According to r²SCAN, a Zn atom (bonded to 4 O at 1.91 to 2.03 Å) in amorphous InGaZnO4 (pristine, quenched model 4) (remark: such values missed their lab check; a learned potential made the glass) has an electric quadrupole interaction constant C_Q(⁶⁷Zn) of 16.7 MHz and a ηQ of 0.34.